Calculated properties

With vdW-DF, we obtain for YNbSe2Te2 (P-6m2, no. 187) (remark: doubtful: it includes the strain energy of another functional's geometry) a formation enthalpy of -0.8 eV atom⁻¹.

Calculations on HfZrSi2O8 (Pm, no. 6) with DFT-r2SCAN (remark: doubtful: it includes the strain energy of another functional's geometry) yield a formation enthalpy of -3.2 eV atom⁻¹.

Calculations on Ti3C2Si MAX phase with DFT-PBEsol yield a formation enthalpy of -0.9 eV atom⁻¹.

With DFT-PBE, we obtain for Sn2GeSiO8 (Cmm2) a formation enthalpy of -1.7 eV atom⁻¹.

With rSCAN, we obtain for SrNbO2Se (P4/mmm) (remark: doubtful: it includes the strain energy of another functional's geometry) a formation enthalpy of -2.3 eV atom⁻¹.

Calculations on tantalum vanadium oxide (TaVO5) (Pmn2_1, no. 31) with DFT (LDA) (remark: doubtful: it includes the strain energy of another functional's geometry) yield a formation enthalpy of -2.9 eV atom⁻¹.

With MS2, we obtain for WAsBr (P3m1) (remark: doubtful: it includes the strain energy of another functional's geometry) a formation enthalpy of 0.2 eV atom⁻¹.

With DFT-r2SCAN, we obtain for tin carbide (SnC) (R3m, no. 160) a formation enthalpy of 0.7 eV atom⁻¹.

Calculations on Ti4Pt3PdSi8 (Pm) with DFT-PBE yield a formation enthalpy of -0.5 eV atom⁻¹.

Calculations on GeO2 (I4/mmm, no. 139) with DFT-PBEsol yield a formation enthalpy of -1.6 eV atom⁻¹. When GeO2 (amorphous) is measured, the formation enthalpy is -128.3 kcal/mol, or -1.855 eV/atom (298 K, glass).

With DFT-PBEsol, we obtain for NaScBi2As2 (Pmm2) a formation enthalpy of -0.4 eV atom⁻¹.

Calculations on WMoSe2Te2 (P3m1) with DFT-PBEsol (remark: doubtful: it includes the strain energy of another functional's geometry) yield a formation enthalpy of -0.4 eV atom⁻¹.

Calculations on FeMnPdNi intermetallic (Pmmm, no. 47) with MACE-MPA-0 (machine-learned potential) yield a formation enthalpy of 0.0 eV atom⁻¹.

With r²SCAN+D3(BJ)+SOC, we obtain for Ti3S2Se4 (P-3m1) (remark: doubtful: it includes the strain energy of another functional's geometry) a formation enthalpy of -1.4 eV atom⁻¹.

With DFT-PBE, we obtain for zirconium cobalt phosphide (ZrCoP) (Pnma, no. 62) a formation enthalpy of -1.2 eV atom⁻¹.

With SevenNet-l3i5 (machine-learned potential), we obtain for calcium titanium ruthenium oxide (Ca2TiRuO6) (I4/m, no. 87) a formation enthalpy of -2.4 eV atom⁻¹.

Calculations on Cd2BiPTe6 (P31m, no. 157) with DFT-PBE yield a formation enthalpy of 0.0 eV atom⁻¹.

With DFT-PBE, we obtain for Sc4AlN5 (C2/m) (remark: doubtful: it includes the strain energy of another functional's geometry) a formation enthalpy of -1.7 eV atom⁻¹.

With WC, we obtain for Sc2CO (R3m, no. 160) (remark: doubtful: it includes the strain energy of another functional's geometry) a formation enthalpy of -1.6 eV atom⁻¹.

Calculations on LiLaGeP2 (Pmmm, no. 47) with SCAN (remark: doubtful: it includes the strain energy of another functional's geometry) yield a formation enthalpy of -0.8 eV atom⁻¹.

Calculations on magnesium hafnium oxide (MgHfO3) (P4mm, no. 99) with MACE-MPA-0+D3(BJ) (machine-learned potential) yield a formation enthalpy of -3.1 eV atom⁻¹.

Calculations on GaAlPSb (P3m1, no. 156) with DFT-PBE yield a formation enthalpy of -0.2 eV atom⁻¹.

Calculations on wurtzite BAs (P63mc) with WC yield a formation enthalpy of 0.0 eV atom⁻¹.

Calculations on Na2YTe2F (Cmmm, no. 65) with MS2 (remark: doubtful: it includes the strain energy of another functional's geometry) yield a formation enthalpy of -1.7 eV atom⁻¹.